{"formula": "monoclinic HfO2", "sg": "P2_1/c, monoclinic", "case": "C(O)–Nb(Hf) pair, charge -2, spin 1/2, on the O site with 4 Hf at a mean 2.20 Å, about C1 symmetry, nucleus: Hf with 6 O at 2.06 to 2.27 Å and 1 C at 2.20 Å, 3.43 Å from the atom with the most spin", "xc": "hybrid DFT (HSE06)", "remark": "hardly checked against measurements for such a metal; the isotropic part lacks core polarization", "isotropic ¹⁷⁷Hf hyperfine coupling a [MHz]": 14.9, "axial ¹⁷⁷Hf hyperfine coupling b (A∥ = a + 2b) [MHz]": -0.57}